Computed values

With HSE06@PBE, we obtain for a nanosheet of HfSSe (space group P2$_1$/m, No. 11) (2 layers thick) a calculated smallest direct gap of 1.538 eV.